Calculated properties

Lu2NbO5(OH) (space group P2/c); r2SCAN meta-GGA; cell volume per atom: 11.2 Å3/atom